Formula  Symmetry  Method  Result
Ti$_3$Te$_5$  P$\bar{1}$  r²SCAN+rVV10  average Bader volume of Ti 11.3 Å3; average Bader volume of Te 34.7 Å3
SrPtAs  P63/mmc  r2SCAN  average Bader volume of Sr 18.6 Å3; average Bader volume of Pt 27.9 Å3; average Bader volume of As 24.5 Å3
LaSc$_3$Co  Pm$\bar{3}$m  r2SCAN  average Bader volume of La 32.8 Å3; average Bader volume of Sc 16.7 Å3; average Bader volume of Co 40.3 Å3
CuAu$_8$Zn$_2$  C2/m  r2SCAN  average Bader volume of Cu 11.6 Å3; average Bader volume of Au 18.3 Å3; average Bader volume of Zn 11.1 Å3
Ti$_3$GeO$_7$  P2$_1$/m  r²SCAN+U  average Bader volume of Ti 6.9 Å3; average Bader volume of Ge 16.6 Å3; average Bader volume of O 13.2 Å3
SrCa$_3$Ga$_2$  Pmc2$_1$  r2SCAN  average Bader volume of Sr 23.6 Å3; average Bader volume of Ca 17.8 Å3; average Bader volume of Ga 54.2 Å3
Ho$_2$HfS$_5$  Pnma  r2SCAN  average Bader volume of Ho 14.9 Å3; average Bader volume of Hf 12.1 Å3; average Bader volume of S 23.6 Å3
NiIr$_5$Zn$_6$  Cmmm  r2SCAN  average Bader volume of Ni 11.9 Å3; average Bader volume of Ir 17.7 Å3; average Bader volume of Zn 9.8 Å3
Na3CeSn2Se6  C2/m  r²SCAN+rVV10  average Bader volume of Na 9.7 Å3; average Bader volume of Ce 19.8 Å3; average Bader volume of Sn 21.1 Å3; average Bader volume of Se 36.3 Å3
Zr$_3$Ni$_2$In$_3$  P$\bar{6}$2m  r2SCAN  average Bader volume of Zr 15.3 Å3; average Bader volume of Ni 18.1 Å3; average Bader volume of In 23.5 Å3
La$_2$Pd$_2$Zn$_3$  C2/m  r2SCAN  average Bader volume of La 23.4 Å3; average Bader volume of Pd 22.5 Å3; average Bader volume of Zn 18.0 Å3
Ca$_2$MgPd$_2$  Immm  r2SCAN  average Bader volume of Ca 15.1 Å3; average Bader volume of Mg 10.7 Å3; average Bader volume of Pd 36.1 Å3